Simulation summary

rocksalt tantalum(IV) carbide, +1.5% uniaxial strain along [110]; GGA-PBEsol; resistivity ρ at 300 K: 15.7 μΩ-cm; vs expt.: unstrained TaC (Fm-3m): resistivity = 25 μΩ cm (298 K)
CuAu-type InMg; GGA-PBEsol; resistivity ρ at 300 K: 5.3 μΩ-cm
Mo₂B₃ in Imm2, No. 44; r2SCAN meta-GGA; resistivity ρ at 300 K: 18.2 μΩ-cm
ScRhCu₄ in F4̄3m, No. 216, on the lattice of TiRhCu4; r2SCAN meta-GGA; resistivity ρ at 300 K: 21.0 μΩ-cm
TiCu₂Ga in P4/mmm, No. 123; GGA-PBEsol; resistivity ρ at 300 K: 25.0 μΩ-cm
Zr5CN4 in P-6m2, on the lattice of Nb5CN4; GGA-PBEsol; resistivity ρ at 300 K: 33.8 μΩ-cm
TiW₂C₂ in Immm, No. 71, on the lattice of TiV2C2; r2SCAN meta-GGA; resistivity ρ at 300 K: 33.3 μΩ-cm
RuRh₃ in Cmmm, No. 65; r2SCAN meta-GGA; resistivity ρ at 300 K: 7.4 μΩ-cm
MoAl in Fd3̄m, No. 227; r2SCAN meta-GGA; resistivity ρ at 300 K: 19.3 μΩ-cm
SrPtZnAl₂ in I4mm, No. 107; r2SCAN meta-GGA; resistivity ρ at 300 K: 19.5 μΩ-cm
Ca₃ZnAl₃Ga₂ in P6̄2m, No. 189; r2SCAN meta-GGA; resistivity ρ at 300 K: 38.7 μΩ-cm
Ca₂Pd in I4/mcm, No. 140; r2SCAN meta-GGA; resistivity ρ at 300 K: 15.9 μΩ-cm
NiAs-type titanium monoarsenide, +3% shear strain between [11-20] and [1-100]; r2SCAN meta-GGA; resistivity ρ at 300 K: 34.5 μΩ-cm
W₂VC₃ in Cm, No. 8; r2SCAN meta-GGA; resistivity ρ at 300 K: 34.6 μΩ-cm
D022 TaPd₃ in I4/mmm, No. 139; r2SCAN meta-GGA; resistivity ρ at 300 K: 9.9 μΩ-cm
Zr₂BTe in P6₃/mmc, No. 194; r2SCAN meta-GGA; resistivity ρ at 300 K: 36.8 μΩ-cm
MgScAu₂ in P6₃/mmc, No. 194; r2SCAN meta-GGA; resistivity ρ at 300 K: 24.4 μΩ-cm
Mg₂Pt₅Cu in I4/mmm, No. 139; r2SCAN meta-GGA; resistivity ρ at 300 K: 10.1 μΩ-cm
IrCoSi₂ in Pmn2₁, No. 31; GGA-PBEsol (remark: doubtful); resistivity ρ at 300 K: 133.5 μΩ-cm
Ti₄AlN₂S in P6̄m2, No. 187; GGA-PBEsol; resistivity ρ at 300 K: 29.3 μΩ-cm
MgScPtCu in F-43m; GGA-PBEsol; resistivity ρ at 300 K: 13.4 μΩ-cm
BaCuSn in Imm2, on the lattice of BaAgSn; GGA-PBEsol (remark: doubtful); resistivity ρ at 300 K: 81.6 μΩ-cm
TaNb₆Au in Pm3̄, No. 200; r2SCAN meta-GGA (remark: doubtful); resistivity ρ at 300 K: 136.9 μΩ-cm
PtPd₂Cu in P4/mmm, No. 123; r2SCAN meta-GGA; resistivity ρ at 300 K: 6.6 μΩ-cm